Calculated properties

With DFT-r2SCAN, we obtain for orthorhombic V3Cu (No. 65) a K_0 of 185 GPa.